Calculated properties

formula  space group  case  functional  remark  E_vac − E_VBM [eV]
rhombohedral lithium metaniobate(11-20)  R3c  slab thickness = 7.7 Å  WC  -  7.06
Li2SiO3 (dilithium metasilicate)  Cmc21  (110) slab, slab thickness = 4.7 Å  DFT-PBEsol  -  5.66
Ga3PSb2  Imm2  (010) surface, 19.0 Å film  hybrid DFT (HSE06)  doubtful: the step to a band edge, which was taken from another method's bands, may not hold here  4.91
ordered CdS0.5Se0.5(11-20)  P3m1  slab thickness = 4.2 Å  DFT-PBEsol  -  6.03
MoS2  -  neutral Mo vacancy in a sheet, 36-atom cell  HSE06@PBE  -  6.16
GeSb2Se4  R3m  2D sheet, 1L  DFT (LDA)  doubtful  5.13
ordered Mg0.25Zn0.75O(11-20)  P3m1  slab thickness = 6.5 Å  PBE+D3(BJ)  -  5.63
InAl4P3As2(11-20)  R3m  slab thickness = 8.0 Å  DFT-PBE  -  5.50